First-principles data

compound & symmetry & theory & net magnetic moment μ [μB/atom] \\
\hline
strontium magnesium iodide SrMg2I6 & P-31m, No. 162 & r²SCAN & 0.00 \\